1. cubic SnTi7Ni16O32 in P-43m: HSE06 E_form -2.1 eV atom⁻¹
2. tetradymite (Bi2Te2S): r2SCAN+rVV10 E_form -0.3 eV atom⁻¹
3. orthorhombic Ti2ZrPb3O9 in Pmm2: r2SCAN+U E_form -2.6 eV atom⁻¹
4. tetragonal Zn3Ni4Mn in P4/mmm: r2SCAN E_form -0.3 eV atom⁻¹